r2SCAN+rVV10 with HSE06 band edges gives the $\mathrm{Ni_{Cd}}$ defect in monoclinic mercury cadmium sulfide HgCd$_2$S$_3$ in #9 (4a (0.5, 0.08, 0.5)) a (0/+) thermodynamic transition level above the valence band edge of 0.33 eV and a (0/+) thermodynamic transition level below the conduction band edge of 1.20 eV. DFT-HSE06 gives the ilmenite-type magnesium metasilicate(0001) surface (top layer Mg, then 3 O, from the bulk band edges) an EA of -2.15 eV. r2SCAN with HSE06 band edges predicts that the $\mathrm{V_{Li}}$ defect in monoclinic lithium niobium oxide Li$_5$NbO$_5$ in #12 (2a (0, 0, 0)) has a N$_{unpaired}$ (q = +2) of 1, a N$_{unpaired}$ (q = +1) of 0.00, a N$_{unpaired}$ (q = 0) of 1 and a N$_{unpaired}$ (q = -1) of 0.00. r2SCAN+rVV10 predicts that a random alloy of Mo0.629W0.371Se2 in R3m has a mean separation between nearest-neighbor molybdenum and selenium atoms of 2.53 Å and a mean separation between nearest-neighbor tungsten and selenium atoms of 2.53 Å. r2SCAN+rVV10 with HSE06 band edges gives the $\mathrm{H_{i}}$ defect in trigonal ordered Cd$_{0.5}$Zn$_{0.5}$Se in #156 a (−/+) thermodynamic transition level above the valence band edge of 1.39 eV and a (−/+) thermodynamic transition level below the conduction band edge of 0.36 eV. DFT-r2SCAN predicts that the CrB-type manganese monoboride(111) surface (top layer B, then Mn) has an isotropic surface stress f (tensile positive) of 3.4 N/m. DFT-r2SCAN gives the (100) surface of MgCd2S3 in Cmc21 (ending in CdS over MgS, from the bulk band edges) an E$_{vac}$ − E$_{VBM}$ of 6.67 eV. DFT-r2SCAN predicts that the (010) surface of YCoGe2 in Cmcm (ending in Ge over Y) has an electron work function of 4.72 eV. DD-RSH-CAM gives the $\mathrm{Na_{Zr}}$ defect in polar orthorhombic zirconia a (−/0) thermodynamic transition level above the valence band edge of 1.70 eV, a (−/0) thermodynamic transition level below the conduction band edge of 4.74 eV, a (3−/−) thermodynamic transition level above the valence band edge of 2.18 eV and a (3−/−) thermodynamic transition level below the conduction band edge of 4.27 eV. r2SCAN+rVV10 gives a pair of Ge_S and S_Ge antisite defects in alpha-germanium monosulfide (charge: 0) a ΔE for site exchange of a nearby atom pair of 2.78 eV. r2SCAN+rVV10 gives the monoclinic intermetallic Ca$_2$ScHfBi$_4$(100) surface in #10 (top layer Bi, then CaHf and, on the other side, top layer Bi, then CaSc) an averaged surface energy E$_{surf}$ of 1.12 J m-2 and a mean tensile surface stress averaged over in-plane directions of 0.9 N/m. DFT-r2SCAN predicts that the monoclinic intermetallic Ca$_2$Au$_2$InAl$_3$(100) surface in #8 (top layer Ca, then Al) has an electron work function of 2.82 eV. DFT-HSE06 predicts that the pyrochlore lutetium titanate(110) surface in #227 (top layer a half layer of LuTi, then 2 O, from the bulk band edges) has an E$_{vac}$ − E$_{VBM}$ of 7.09 eV. DFT-HSE06 gives $\mathrm{O_{i}}$ diffusion in gallium phosphide (GaP) (charge state 0) a migration energy for three-dimensional diffusion of 2.51 eV. r2SCAN+rVV10 gives a substitutionally disordered alloy of InAs$_{0.244}$Sb$_{0.756}$ in #216 a mean separation between nearest-neighbor indium and arsenic atoms of 2.67 Å and a mean separation between nearest-neighbor indium and antimony atoms of 2.81 Å. DD-RSH-CAM predicts that the $\mathrm{H_{i}}$ defect in T2-Al$_2$MgC$_2$ in #164 has a (−/+) thermodynamic transition level above the valence band edge of 1.89 eV and a (−/+) thermodynamic transition level below the conduction band edge of 0.74 eV.